ruthenium (P6₃/mmc, no. 194), bound vacancy–phosphorus pair, P at a site neighboring 12 Ru by r2SCAN → minimum P-Ru distance 2.63 angstrom, P–vacancy distance (vacancy on the nearest ideal Ru site) 0.00 angstrom
ruthenium aluminide (Pm3̄m, no. 221), bound P–vacancy pair, with the vacancy on the Ru site,, P coordination: 7 Ru + 4 Al, one Al atom shifted from Al site to Ru site by r2SCAN → minimum P-Ru distance 2.32 angstrom, minimum P-Al distance 2.80 angstrom, P–vacancy distance (vacancy on the nearest ideal Al site) 0.24 angstrom